Simulation summary

At the r2SCAN meta-GGA level, indium replacing gallium (InGa) (site 2 of 3) in orthorhombic Ga2AlSb3 in #25 (1 of 8 replaced) shows a lattice parameter a of 4.377 Å, a cell parameter along the b axis of 13.12 Å, a unit-cell edge length c of 6.172 Å, an average bond length at the dopant site (4 nearest neighbors) of 2.793 Å and a change in cell volume per atom of 1.727 %.
According to r2SCAN meta-GGA, Sc10Ge4N3 in I4/mmm has a lattice parameter a of 4.312 Å and a unit-cell edge length c of 31.48 Å.
According to r2SCAN meta-GGA, orthorhombic AgInBi in #71 has a lattice parameter a of 4.236 Å, a cell parameter along the b axis of 5.957 Å, a unit-cell edge length c of 11.89 Å, a ρ of 9.554 g/cm³, an average nearest-neighbor distance ⟨d_NN⟩ of 2.913 Å and a smallest interatomic separation of 2.884 Å.
At the r2SCAN meta-GGA level, corundum-type V2O3 in #167 shows a lattice parameter a of 4.981 Å, a unit-cell edge length c of 14.04 Å, a ρ of 4.949 g/cm³, an average nearest-neighbor distance ⟨d_NN⟩ of 1.973 Å and a mean bond length at the V site for 6-fold coordination of 2.021 Å. When it is measured, a = 4.952, c = 14.005 Å (corundum, 298 K) and the density is 4.87 g/cm³ (293 K).
At the r2SCAN meta-GGA level, tungsten replacing indium (WIn) in monoclinic In2Ge2O7 (1 of 6 replaced) shows a lattice parameter a of 6.719 Å, a cell parameter along the b axis of 8.812 Å, a unit-cell edge length c of 4.905 Å, an average bond length at the dopant site (6 nearest neighbors) of 2.099 Å and a change in cell volume per atom of -0.550 %.
At the r2SCAN meta-GGA level, Ba substituting for K in KNaCd2Sb2 in P-3m1 (1 in 4) shows a lattice parameter a of 4.930 Å, a unit-cell edge length c of 8.462 Å, an average bond length at the dopant site (6 nearest neighbors) of 3.628 Å and a change in cell volume per atom of -1.887 %.
At the r2SCAN meta-GGA level, selenium replacing tellurium (SeTe) (site 1 of 2) in tetragonal YAgTe2O8 in #82 (1 of 8 replaced) shows a lattice parameter a of 5.249 Å, a unit-cell edge length c of 11.41 Å, an average bond length at the dopant site (4 nearest neighbors) of 1.663 Å and a change in cell volume per atom of -0.545 %.
At the r2SCAN meta-GGA level, hexagonal Y6FeIn2 in #189 shows a lattice parameter a of 8.609 Å and a unit-cell edge length c of 3.940 Å.
According to r2SCAN meta-GGA, Mg2ScPd in F-43m has a lattice parameter a of 6.698 Å, a ρ of 4.420 g/cm³, an average nearest-neighbor distance ⟨d_NN⟩ of 2.901 Å and a smallest interatomic separation of 2.901 Å.
According to r2SCAN meta-GGA, CoSe in R3m has a lattice parameter a of 9.858 Å and a unit-cell edge length c of 3.264 Å.
According to r2SCAN meta-GGA, gold replacing silver (AuAg) in tetragonal Ca2Ag in #139 (1 of 9 replaced) has a lattice parameter a of 3.704 Å, a unit-cell edge length c of 13.39 Å, an average bond length at the dopant site (8 nearest neighbors) of 3.136 Å and a change in cell volume per atom of -0.518 %.
According to r2SCAN meta-GGA, barium replacing potassium (BaK) (site 1 of 2) in trigonal Cs3RbK2Sb2 in #156 (1 of 8 replaced) has a lattice parameter a of 6.219 Å, a unit-cell edge length c of 11.99 Å, an average bond length at the dopant site (3 nearest neighbors) of 3.530 Å and a change in cell volume per atom of 0.324 %.
At the r2SCAN meta-GGA level, silver replacing magnesium (AgMg) in tetragonal MgLaPt in #129 (1 of 8 replaced) shows a lattice parameter a of 4.197 Å, a unit-cell edge length c of 8.001 Å, an average bond length at the dopant site (8 nearest neighbors) of 2.920 Å and a change in cell volume per atom of -0.376 %.
At the DFT (PBEsol) level, erbium replacing yttrium (ErY) (6-fold site) in triclinic Y3CuO6 in #2 (1 of 9 replaced) shows a lattice parameter a of 3.557 Å, a cell parameter along the b axis of 5.359 Å, a unit-cell edge length c of 6.781 Å, an average bond length at the dopant site (6 nearest neighbors) of 2.243 Å and a change in cell volume per atom of -0.191 %.
At the r2SCAN meta-GGA level, magnesium replacing indium (MgIn) in cubic ZrIn6 in #225 (1 of 24 replaced) shows a lattice parameter a of 8.875 Å, an average bond length at the dopant site (10 nearest neighbors) of 3.117 Å and a change in cell volume per atom of -0.701 %.
At the DFT (PBEsol) level, rhombohedral Ba2Pt2Al in #166 shows a lattice parameter a of 4.354 Å, a unit-cell edge length c of 29.63 Å, a ρ of 7.085 g/cm³, an average nearest-neighbor distance ⟨d_NN⟩ of 2.834 Å and a smallest interatomic separation of 2.596 Å.